DFT results

When Ni3Pd3Ge2Si in No. 189 is calculated with r2SCAN (remark: metallic, and in good metals electrons carry most of the heat), the electronic part of the thermal conductivity at 300 K derived from the electrical resistivity via the W–F law is 43 W m-1 K-1, the B/G is 3.01, the longitudinal wave velocity is 5.33 km/s, the transverse sound velocity is 2.56 km/s, the average sound velocity is 2.88 km/s, the characteristic Debye temperature Θ is 364 K and the κ_min is 1.0 W m-1 K-1.
When ScGe2 in No. 141 is calculated with r2SCAN (remark: metallic, and in good metals electrons carry most of the heat), the electronic part of the thermal conductivity at 300 K derived from the electrical resistivity via the W–F law is 30 W m-1 K-1, the B/G is 1.43, the longitudinal wave velocity is 5.40 km/s, the transverse sound velocity is 3.25 km/s, the average sound velocity is 3.59 km/s, the characteristic Debye temperature Θ is 405 K and the κ_min is 0.95 W m-1 K-1.